ordered Mg0.4Zn0.6 (space group #64) by r2SCAN => Zn 3d orbital occupancy per atom 10, occupied Zn 3d band center relative to the Fermi level -7.89 eV
CH4N6 (space group P21/c) by r2SCAN+rVV10 => elastic constant C46 3.1 GPa
C2H6N8O3Pb (space group #14) by HSE06 => calculated minimum direct energy gap 5.32 eV, calculated band-gap energy (incl. SOC) 5.10 eV, calculated lowest direct energy gap with spin–orbit effects 5.14 eV
La3NTe3 (space group C2/m) by r2SCAN+rVV10 => zz component of the N electric-field-gradient tensor in its principal axis system 1.23 ×10²¹ V/m², EFG asymmetry (N) 0.48, N quadrupolar coupling constant C_Q (absolute value) 0.609 MHz, highest NQR transition frequency for N 0.530 MHz
Ca5MgPd6 (space group #71) by r2SCAN => (ρλ)_max (worst transport axis) 18.1 ×10⁻¹⁶ Ω m²
NaMgIrO4 (space group Imma) by r2SCAN => calculated bandgap energy 0.80 eV
AgZnGa3 (space group Cmcm) by r2SCAN => unscreened plasma frequency 5.90 eV, rms band velocity at the Fermi level 9.69 ×10⁵ m/s, electrical resistivity times electron MFP 14.9 ×10⁻¹⁶ Ω m², lowest plasma frequency ω_p 5.02 eV, maximum plasma frequency 6.61 eV, ρλ product along the best axis 12.1 ×10⁻¹⁶ Ω m²
K3YI6 (space group #148) by r2SCAN+rVV10 => energy above hull (E_hull) 32 meV/atom, cohesive energy of the solid 3.23 eV/atom, calculated density 3.49 g/cm³, formation energy E_f calculated with spin–orbit coupling (SOC) -1.626 eV/atom
Lu5In3O (space group #140) by r2SCAN => CIE L* 80, CIELAB a* -3, b* coordinate in CIELAB colour space 16, C*_ab 16
GaV4Te4Se4 (space group #216) by r2SCAN => shear modulus μ 32.6 GPa, Young's modulus E 80.9 GPa, Poisson's ratio 0.24, calculated density 5.88 g/cm³, bulk modulus of elasticity 52.2 GPa, A^U 0.22
CuInSn (space group #12) by r2SCAN => zz component of the Cu electric-field-gradient tensor in its principal axis system 2.22 ×10²¹ V/m², EFG asymmetry (Cu) 0.91, Cu quadrupolar coupling constant C_Q (absolute value) 11.8 MHz, highest NQR transition frequency for Cu 6.68 MHz, zz component of the In electric-field-gradient tensor in its principal axis system -8.93 ×10²¹ V/m², EFG asymmetry (In) 0.02
Y6AsP3Se2 (space group #12) by r2SCAN => unscreened plasma frequency 4.12 eV, rms band velocity at the Fermi level 7.64 ×10⁵ m/s, electrical resistivity times electron MFP 22.8 ×10⁻¹⁶ Ω m², lowest plasma frequency ω_p 3.86 eV, maximum plasma frequency 4.31 eV, ρλ product along the best axis 20.8 ×10⁻¹⁶ Ω m²
CoPtS4 (space group #12) by r2SCAN+rVV10 => Im ε_inter at ħω = 3 eV 16, Im ε_inter at ħω = 5 eV 6.3
La4YIn5 (space group P4/mmm) by r2SCAN => La 5d orbital occupancy per atom 2.2, occupied La 5d band center relative to the Fermi level -1.74 eV, La 4f orbital occupancy per atom 0.1, occupied La 4f band center relative to the Fermi level -1.01 eV, Y 4d orbital occupancy per atom 2.0, occupied Y 4d band center relative to the Fermi level -1.99 eV
Tl2CdMoF6 (space group #225) by r2SCAN+U => CIE L* 38, CIELAB a* 24, b* coordinate in CIELAB colour space 34, C*_ab 41
Ti2CuSi2 (space group #12) by r2SCAN => shear modulus μ 86.6 GPa, Young's modulus E 220 GPa, Poisson's ratio 0.27, calculated density 5.06 g/cm³, bulk modulus of elasticity 158 GPa, A^U 0.47